Simulation summary

| Compound | Symmetry | Functional | Result |
|---|---|---|---|
| CoZn2Cs3F9 | No. 166 | r²SCAN+U | EFG Vzz (Zn) 0.36 ×10²¹ V/m²; asymmetry parameter of the electric field gradient at Zn 0.00; magnitude of CQ(Zn) 1.06 MHz; highest ν_NQR(Zn) 0.317 MHz; EFG Vzz (Co) 10.1 ×10²¹ V/m²; asymmetry parameter of the electric field gradient at Co 0.00 |
| PuYNaCl6 | No. 163 | r²SCAN+U | EFG Vzz (Na) 0.101 ×10²¹ V/m²; asymmetry parameter of the electric field gradient at Na 0.00; magnitude of CQ(Na) 0.254 MHz; highest ν_NQR(Na) 0.127 MHz; EFG Vzz (Y) 0.64 ×10²¹ V/m²; asymmetry parameter of the electric field gradient at Y 0.00 |
| MnCuKCl6 | No. 5 | r²SCAN+U+rVV10 | EFG Vzz (K) -1.35 ×10²¹ V/m²; asymmetry parameter of the electric field gradient at K 0.15; magnitude of CQ(K) 1.97 MHz; highest ν_NQR(K) 0.987 MHz; EFG Vzz (Cu) -15.3 ×10²¹ V/m²; asymmetry parameter of the electric field gradient at Cu 0.02 |
| Mg2HfZrRh4 | P4/mmm | r²SCAN | EFG Vzz (Hf) -0.62 ×10²¹ V/m²; asymmetry parameter of the electric field gradient at Hf 0.00; magnitude of CQ(Hf) 50.9 MHz; highest ν_NQR(Hf) 10.9 MHz; EFG Vzz (Rh) -0.39 ×10²¹ V/m²; asymmetry parameter of the electric field gradient at Rh 0.51 |
| Al4Zn3 | No. 191 | r²SCAN | EFG Vzz (Zn) 3.17 ×10²¹ V/m²; asymmetry parameter of the electric field gradient at Zn 0.55; magnitude of CQ(Zn) 9.34 MHz; highest ν_NQR(Zn) 2.66 MHz |
| AgTaSc | No. 129 | r²SCAN | EFG Vzz (Sc) -1.09 ×10²¹ V/m²; asymmetry parameter of the electric field gradient at Sc 0.00; magnitude of CQ(Sc) 5.82 MHz; highest ν_NQR(Sc) 1.25 MHz; EFG Vzz (Ta) 19.6 ×10²¹ V/m²; asymmetry parameter of the electric field gradient at Ta 0.00 |
| LaIn2SnTe4 | P2/m | r²SCAN+rVV10 | EFG Vzz (La) 1.16 ×10²¹ V/m²; asymmetry parameter of the electric field gradient at La 0.79; magnitude of CQ(La) 5.79 MHz; highest ν_NQR(La) 1.16 MHz; EFG Vzz (Sn) 3.53 ×10²¹ V/m²; asymmetry parameter of the electric field gradient at Sn 0.47 |
| Zr4InC3 | P63/mmc | r²SCAN | EFG Vzz (In) -25.4 ×10²¹ V/m²; asymmetry parameter of the electric field gradient at In 0.00; magnitude of CQ(In) 475 MHz; highest ν_NQR(In) 79.1 MHz |
| PtRhBa | No. 74 | r²SCAN | EFG Vzz (Ba) -0.76 ×10²¹ V/m²; asymmetry parameter of the electric field gradient at Ba 0.75; magnitude of CQ(Ba) 4.31 MHz; highest ν_NQR(Ba) 2.35 MHz; EFG Vzz (Rh) -6.50 ×10²¹ V/m²; asymmetry parameter of the electric field gradient at Rh 0.19 |
| AlSr2Ge | No. 38 | r²SCAN | EFG Vzz (Al) -0.92 ×10²¹ V/m²; asymmetry parameter of the electric field gradient at Al 0.22; magnitude of CQ(Al) 3.25 MHz; highest ν_NQR(Al) 0.966 MHz; EFG Vzz (Ge) -2.15 ×10²¹ V/m²; asymmetry parameter of the electric field gradient at Ge 0.87 |
| Zr5Sc | No. 65 | r²SCAN | EFG Vzz (Sc) 0.24 ×10²¹ V/m²; asymmetry parameter of the electric field gradient at Sc 0.56; magnitude of CQ(Sc) 1.29 MHz; highest ν_NQR(Sc) 0.268 MHz |
| MoAgTl2Cl6 | No. 166 | r²SCAN+U+rVV10 | EFG Vzz (Ag) -0.81 ×10²¹ V/m²; asymmetry parameter of the electric field gradient at Ag 0.03 |
| V2FrSbO8 | No. 147 | r²SCAN | EFG Vzz (Sb) -0.24 ×10²¹ V/m²; asymmetry parameter of the electric field gradient at Sb 0.00; magnitude of CQ(Sb) 3.19 MHz; highest ν_NQR(Sb) 0.958 MHz |
| Ag2BaSiTeS3 | No. 1 | r²SCAN+rVV10 | EFG Vzz (Ba) -3.61 ×10²¹ V/m²; asymmetry parameter of the electric field gradient at Ba 0.85; magnitude of CQ(Ba) 20.6 MHz; highest ν_NQR(Ba) 11.4 MHz; EFG Vzz (Si) 1.55 ×10²¹ V/m²; asymmetry parameter of the electric field gradient at Si 0.55 |
| PtCdSr3O6 | No. 167 | r²SCAN | EFG Vzz (Sr) -4.00 ×10²¹ V/m²; asymmetry parameter of the electric field gradient at Sr 0.63; magnitude of CQ(Sr) 29.5 MHz; highest ν_NQR(Sr) 4.76 MHz; EFG Vzz (Cd) -9.56 ×10²¹ V/m²; asymmetry parameter of the electric field gradient at Cd 0.00 |
| Au8Al | I4/mmm | r²SCAN | EFG Vzz (Al) 0.07 ×10²¹ V/m²; asymmetry parameter of the electric field gradient at Al 0.00; magnitude of CQ(Al) 0.254 MHz; highest ν_NQR(Al) 0.076 MHz |
| Nb3CrSr4O12 | No. 229 | r²SCAN+U | EFG Vzz (Sr) -1.94 ×10²¹ V/m²; asymmetry parameter of the electric field gradient at Sr 0.00; magnitude of CQ(Sr) 14.3 MHz; highest ν_NQR(Sr) 2.38 MHz; EFG Vzz (Cr) 0.00 ×10²¹ V/m²; EFG Vzz (Nb) 0.96 ×10²¹ V/m² |
| YCoNi2Ga4 | R-3m | r²SCAN | EFG Vzz (Y) 2.37 ×10²¹ V/m²; asymmetry parameter of the electric field gradient at Y 0.02; EFG Vzz (Co) 0.40 ×10²¹ V/m²; asymmetry parameter of the electric field gradient at Co 0.89; magnitude of CQ(Co) 4.10 MHz; highest ν_NQR(Co) 0.804 MHz |
| BiNi2Te2 | R-3m | r²SCAN+rVV10 | EFG Vzz (Bi) 21.1 ×10²¹ V/m²; asymmetry parameter of the electric field gradient at Bi 0.00; magnitude of CQ(Bi) 215 MHz; highest ν_NQR(Bi) 35.8 MHz; EFG Vzz (Ni) 0.55 ×10²¹ V/m²; asymmetry parameter of the electric field gradient at Ni 0.00 |
| AlIn4Ag3La2 | No. 115 | r²SCAN | EFG Vzz (La) 6.01 ×10²¹ V/m²; asymmetry parameter of the electric field gradient at La 0.45; magnitude of CQ(La) 29.9 MHz; highest ν_NQR(La) 6.28 MHz; EFG Vzz (Al) -1.35 ×10²¹ V/m²; asymmetry parameter of the electric field gradient at Al 0.00 |
| InPdDy | No. 189 | r²SCAN | EFG Vzz (In) -5.98 ×10²¹ V/m²; asymmetry parameter of the electric field gradient at In 0.45; magnitude of CQ(In) 112 MHz; highest ν_NQR(In) 18.3 MHz |
| Ga3Pt12Ni | No. 123 | r²SCAN | EFG Vzz (Ni) 6.66 ×10²¹ V/m²; asymmetry parameter of the electric field gradient at Ni 0.00; magnitude of CQ(Ni) 26.1 MHz; highest ν_NQR(Ni) 13.0 MHz |
| Rb2HAsO4·6H2O | No. 9 | r²SCAN | EFG Vzz (As) 9.46 ×10²¹ V/m²; asymmetry parameter of the electric field gradient at As 0.29; magnitude of CQ(As) 71.1 MHz; highest ν_NQR(As) 36.1 MHz |
| Cu3PtCa2Ge4 | No. 115 | r²SCAN | EFG Vzz (Ca) 0.38 ×10²¹ V/m²; asymmetry parameter of the electric field gradient at Ca 0.94; magnitude of CQ(Ca) 0.373 MHz; highest ν_NQR(Ca) 0.072 MHz |